Calculated properties

LDA predicts that NaIrF6 (space group R-3m) has a magnetization M of 0.24 μB per atom.

AM05 gives Na2TlNbO4 (space group I-42m) (-3% biaxial strain in the (001) plane) a static ε_r of 26.9.

PBEsol gives WMoTa2C2 (space group P3m1, no. 156) a compression modulus of 287 GPa.

HSE06 predicts that Ta3WN4 (space group P-6m2) has an elastic stiffness coefficient c33 of 869.3 GPa, an elastic stiffness coefficient c44 of 215.5 GPa, a highest phonon frequency at q = 0 for the cell used in the calculation of 630.8 cm-1, a Voigt-Reuss-Hill Poisson ratio ν_VRH of 0.243, a polycrystalline longitudinal elastic wave velocity v_l of 6.735 km/s and a transverse elastic wave velocity in the polycrystal of 3.922 km/s.

PBEsol gives GaTlMg6N (space group F-43m, no. 216) a ΔE_f of -0.26 eV/atom.

r2SCAN gives Ag4TiY (space group Cmmm, no. 65) a magnetization M of 0.21 μB per atom.

HSE06 predicts that Pb3Ge2Si (space group P3m1, no. 156) has an electronic DOS in a window of about ±0.2 eV centered on the Fermi energy of 0.085 states/eV per atom.

HSE06 gives In3N2As (space group Cm, no. 8) a volume of 18.9 Å3/atom.